Crystal & Symmetry & Case & Method & Remark & Result \\
\hline
Br6 Na3 Sm1 & No. 148 & Sm-on-Na antisite defect, Wyckoff site 6c, atomic coordinates 0, 0, 0.31 & r2SCAN+rVV10 with HSE06 band edges & 4f levels left out & (2+/+) charge transition level above the VBM 3.38 eV; (2+/+) charge transition level below the CBM 2.21 eV; (+/0) charge transition level above the VBM 4.64 eV; (+/0) charge transition level below the CBM 0.95 eV; (0/−) charge transition level above the VBM 5.41 eV; (0/−) charge transition level below the CBM 0.18 eV \\
La3CuSiS7 & P63 & S vacancy, site 6c at 0.12 0.59 0.28 & DD-RSH-CAM & further charges may be stable & (2+/0) charge transition level above the VBM 1.74 eV; (2+/0) charge transition level below the CBM 1.31 eV \\
Nb2 O15 P4 & No. 4 & substitutional Cl on the O site, site 2a: 0.16 0.21 0.32 & hybrid DFT (HSE06) & further charges may be stable & (+/0) charge transition level above the VBM 3.64 eV; (+/0) charge transition level below the CBM 1.70 eV \\
Ge1 O8 Ti3 & No. 21 & Ti vacancy, on the crystallographic 4k site with (x, y, z) = (0.25, 0.25, 0.75) & r2SCAN with HSE06 band edges & - & (+/0) charge transition level above the VBM 1.17 eV; (+/0) charge transition level below the CBM 2.79 eV; (0/4−) charge transition level above the VBM 1.78 eV; (0/4−) charge transition level below the CBM 2.19 eV \\
Ba1 Cu1 Se3 Y1 & No. 63 & substitutional F on the Se site, 8f site at (0, 0.36, 0.56) & r2SCAN+rVV10 with HSE06 band edges & - & (+/0) charge transition level above the VBM 1.74 eV; (+/0) charge transition level below the CBM 0.04 eV \\
C1 N2 O1 Sn2 & No. 56 & H interstitial & DD-RSH-CAM & - & (+/−) charge transition level above the VBM 1.49 eV; (+/−) charge transition level below the CBM 0.98 eV \\
Be1 Hg1 S2 & No. 122 & native S interstitial & r2SCAN with HSE06 band edges & - & (2+/+) charge transition level above the VBM 0.49 eV; (2+/+) charge transition level below the CBM 2.01 eV; (+/0) charge transition level above the VBM 0.94 eV; (+/0) charge transition level below the CBM 1.55 eV \\
Tl3BSe3 & P21/m & interstitial Se & r2SCAN+rVV10 with HSE06 band edges & - & (0/2−) charge transition level above the VBM 0.90 eV; (0/2−) charge transition level below the CBM 0.34 eV \\